Computed values

spinel Sn₃N₄ (space group Fd3̄m), at 9 GPa by GLLB-SC => mean electron mass 0.15 electron masses
InGa₅PAs₅ (space group Cm), -1.5% biaxial strain in the (010) plane by DFT-PBE (remark: doubtful: the gap is so narrow that the bands may be inverted) => mean electron mass 0.03 electron masses
potassium silver bromide KAgBr₂ (space group P3̄m1) by DFT-r2SCAN => mean electron mass 0.32 electron masses
Mo₄SSe₇ (space group Cm), +1.6% uniaxial strain along [010], other dimensions held by DFT (LDA) (remark: doubtful) => mean electron mass 0.55 electron masses
Cd6SeSTe4 (space group P3), -1.2% uniaxial strain along [1-100] by DFT-r2SCAN => mean electron mass 0.10 electron masses
Hf₂GeSiO₈ (space group I4̄) by DFT-PBEsol => mean electron mass 1.21 electron masses
CsSbF6 (space group R-3) by DFT (LDA) => mean electron mass 0.77 electron masses
brookite TiO₂ (space group Pbca) by GFN1-xTB (tight binding) (remark: doubtful) => mean electron mass 2.80 electron masses [expt.: TiO2 (anatase, I41/amd): electron mass = 1 m_e (approximate)]
Al₃B₅N₈ (space group Cm), +2% uniaxial strain along [100], other dimensions held by GLLB-SC => mean electron mass 0.43 electron masses
ScBiSe₂Te (space group R3m) by r²SCAN+rVV10 => mean electron mass 0.71 electron masses
Ge₂SbS₂I₃ (space group Cmcm), at 1 GPa by DFT-PBEsol => mean electron mass 0.20 electron masses
HfZr₂SiO₈ (space group P2/m), on the lattice of HfZr2TiO8 by RPBE => mean electron mass 0.92 electron masses